With PBEsol+DMFT, we obtain for Ti2PtSiGe (Pmc21) a largest screened d-shell local moment in the paramagnetic phase of 0.188 μB, a largest instantaneous d-shell moment m_inst of 1.659 μB and a mass enhancement factor of 1.213.

Calculations on a (10-10) thin film of TaW6 (parent-cubic {541} orientation, with a thickness of about 10 Å) with PBEsol yield a lattice constant a of 2.752 Å, a lattice constant b of 11.84 Å, an average nearest-neighbor distance of 2.651 Å and a thickness d from the bottommost to the topmost atom of 9.368 Å.

With r2SCAN+rVV10, we obtain for substitutional Fe on the Ni site in SrNiGe3 (I4mm) (1 in every 5 substituted) a DOS near EF (about ±0.4 eV) of 0.356 states/eV per atom.

With HSE06, we obtain for a neutral Te interstitial in AgAlSiTe4 (I-4) (35-atom cell) a calculated widest gap in the density of states around EF of 1.543 eV and a calculated E_LUMO − E_HOMO of 1.543 eV.

Calculations on Mg2V2O7(110) surface (C2/m) (15.1 Å thick layer) with PBEsol yield an E_vac − E_VBM of 7.41 eV.

Calculations on Sr3CoC3P3 (P63/m) with HSE06 yield an electron effective mass of 0.50 m0.

Calculations on a neutral Ge vacancy in MgGeP2O8 (C2/m) (48-atom cell) with PBEsol yield a calculated widest gap in the density of states around EF of 3.181 eV and a calculated E_LUMO − E_HOMO of 0.079 eV.

Calculations on a (110) thin film of Sc4RhGa3 (roughly 9 Å in thickness, outermost Ga sites occupied by Al) with PBEsol yield a work function of 3.89 eV.

Calculations on substitutional K on the Ba site in BaSr3Pd (Pm-3m) (1 in every 8 substituted) with PBEsol yield a DOS near EF (about ±0.4 eV) of 0.860 states/eV per atom.

Calculations on a neutral Pd-on-Au antisite defect (7-fold site) in Ba6PdAu2Ag (R3) (30-atom cell, μi = μi(pure element)) with r²SCAN yield a formation energy of 0.44 eV.

With GAM, we obtain for substitutional P on the Ge site (next to 4 Si) in ordered Sn0.25Si0.25Ge0.5 (P-4m2) (1 in every 16 substituted) a calculated E_LUMO − E_HOMO of 0.000 eV.

Calculations on a neutral Zn-on-Mg antisite defect in MgCdZnO3 (P-4m2) (periodic cell with 48 atoms) with r²SCAN yield an average nearest-neighbor outward relaxation at the defect site of 0.009 Å and a largest displacement of a host atom of 0.015 Å.

Calculations on La3CoBi (I4/mcm) with MACE-MPA-0 (machine-learned potential) (remark: doubtful) yield a B0 of 44 GPa.

Calculations on Mg2Ga (R32) with HSE06 yield a DOS near EF (about ±0.2 eV) of 0.311 states/eV per atom.

With HSE06, we obtain for Rb2KCoH6 (Fm-3m) a calculated widest gap in the density of states around EF of 4.431 eV and a calculated E_LUMO − E_HOMO of 4.431 eV.

With mBEEF, we obtain for Ni5AlSe2 (I4/mmm) a DOS near EF (about ±0.4 eV) of 0.499 states/eV per atom.

With r2SCAN+rVV10, we obtain for AgCu5Zn4 (P4/mmm) a DOS near EF (about ±0.2 eV) of 0.252 states/eV per atom.

With BLYP, we obtain for Mg2RuIrZn2 (Pm) a DOS near EF (about ±0.4 eV) of 0.554 states/eV per atom, a spin polarization near the Fermi level of -9.80 % and a highest spin moment of any atom of 0.423 μB.

With rMS-RPBEl, we obtain for a neutral Cs-site vacancy in Cs2LiTlCl6 (Fm-3m) (periodic cell with 30 atoms) (remark: doubtful) a net spin magnetization integrated over the cell of 0.992 μB.

Calculations on YScIr(10-10) surface (P-62m) (12.2 Å thick layer) with r2SCAN+SOC yield a DOS near EF (about ±0.2 eV) of 0.927 states/eV per atom.

With PBEsol, we obtain for Sc2Pd4ZnIn(10-10) surface (R-3m) (3.9 Å thick layer) a work function of 3.77 eV.

Calculations on TaNiAl2 (P4/mmm) with PBEsol yield a volume per atom of 14.0 Å³ per atom.

With LDA, we obtain for a neutral Ga-site vacancy in ScZn2Ga (P4/mmm) (32-atom cell, μi = μi(pure element)) (remark: doubtful: it includes the strain energy of another functional's geometry) a formation energy of 1.99 eV.

Calculations on La3B4(100) surface (Immm) (4.8 Å thick layer) with HISS yield a work function of 2.46 eV.